Calculated properties

| Crystal | Case | Functional | Remark | Result |
|---|---|---|---|---|
| asymmetric Σ75 CSL boundary (3 $\bar{4}$ 0)/(2 $\bar{1}$1 10) (52.2°) with O solute atoms in BCC Mo | lowest arrangement found, 5.37 solute atoms per nm² | r2SCAN + Landauer transport | this method missed its lab check on pure metals' clean boundaries; a lower structure may exist | specific resistance added to the clean boundary's 0.262 fΩ m²; specific resistance 1.21 fΩ m²; mean electron reflection probability (incident from the (3 -4 0) grain) 59.0 %; mean electron reflection probability (incident from the (2 -11 10) grain) 58.4 %; Landauer conductance per area 0.4865 ×10¹⁵ S/m² |
| S at the asymmetric 70° grain boundary (10 -6 -4 1)/(8 -6 -2 -9) in hcp Ru | lowest arrangement found, 7.94 solute atoms per nm² | r2SCAN + Landauer transport | this method missed its lab check on pure metals' clean boundaries; the solute changed the boundary's structure; a lower structure may exist | specific resistance added to the clean boundary's 0.379 fΩ m²; specific resistance 1.14 fΩ m²; mean electron reflection probability (incident from the (10 -6 -4 1) grain) 61.9 %; mean electron reflection probability (incident from the (8 -6 -2 -9) grain) 66.5 %; Landauer conductance per area 0.5644 ×10¹⁵ S/m² |
| C at the Σ7(321)[$\bar{1}$11] symmetric tilt GB in fcc Cu | interstitial, 4.18 solute atoms per nm² | PBEsol + Landauer transport | the same calculation in r2SCAN missed its lab check on pure metals' clean boundaries; may not be converged | specific resistance added to the clean boundary's 0.377 fΩ m²; specific resistance 0.532 fΩ m²; mean electron reflection probability 37.9 %; Landauer conductance per area 0.7111 ×10¹⁵ S/m² |
| Al substituting for Si at the (113) twin boundary in C54 TiSi2 | 1.4 solute atoms per nm², with a the shortest axis and c the longest | r2SCAN + Landauer transport | this method missed its lab check on pure metals' clean boundaries; may not be converged | specific resistance added to the clean boundary's 0.050 fΩ m²; specific resistance 1.72 fΩ m²; mean electron reflection probability 50.8 %; Landauer conductance per area 0.2956 ×10¹⁵ S/m² |
| Al substituting for Ni at the asymmetric 52.2° grain boundary (3 -4 0)/(2 -11 10) (Σ75) in CsCl-type NiAl | lowest arrangement found, 3.25 antisite atoms per nm² | r2SCAN + Landauer transport | this method missed its lab check on pure metals' clean boundaries; includes any change in the boundary's own structure; may not be converged | specific resistance added to the clean boundary's 0.057 fΩ m² |
| Al at the Σ11 (113) symmetric tilt boundary about [1$\bar{1}$0] in fcc Ir | substituting for Ir, 8.16 solute atoms per nm² | PBEsol + spin-orbit coupling + Landauer transport | the same calculation in r2SCAN missed its lab check on pure metals' clean boundaries; may not be converged | specific resistance added to the clean boundary's 0.517 fΩ m²; specific resistance 0.846 fΩ m²; mean electron reflection probability 62.1 %; Landauer conductance per area 0.7345 ×10¹⁵ S/m² |
| H-doped Σ3 (111)[1$\bar{1}$0] coherent twin grain boundary of fcc Rh | interstitial, 3.2 solute atoms per nm² | LAK + Landauer transport | the same calculation in r2SCAN missed its lab check on pure metals' clean boundaries; the solute hardly binds there; the solute's site lies off the boundary plane; may not be converged | specific resistance added to the clean boundary's 0.0129 fΩ m²; specific resistance 0.0802 fΩ m²; mean electron reflection probability 15.2 %; Landauer conductance per area 1.895 ×10¹⁵ S/m² |
| O at the Σ75 (3 $\bar{4}$ 0)/(2 $\bar{1}$1 10) 52.2° asymmetric GB in CsCl-type RuAl | lowest arrangement found, 3.0 solute atoms per nm² | PBEsol + Landauer transport | the same calculation in r2SCAN missed its lab check on pure metals' clean boundaries | specific resistance added to the clean boundary's 0.212 fΩ m²; specific resistance 1.49 fΩ m²; mean electron reflection probability (incident from the (3 -4 0) grain) 67.0 %; mean electron reflection probability (incident from the (2 -11 10) grain) 67.1 %; Landauer conductance per area 0.4495 ×10¹⁵ S/m² |
| Sc substituting for Al at the Σ3 (112)[1-10] symmetric tilt grain boundary in L12 Al3Sc | 1.22 solute atoms per nm² | r2SCAN + Landauer transport | this method missed its lab check on pure metals' clean boundaries; may not be converged | specific resistance added to the clean boundary's 0.040 fΩ m²; specific resistance 1.82 fΩ m²; mean electron reflection probability 50.5 %; Landauer conductance per area 0.2783 ×10¹⁵ S/m² |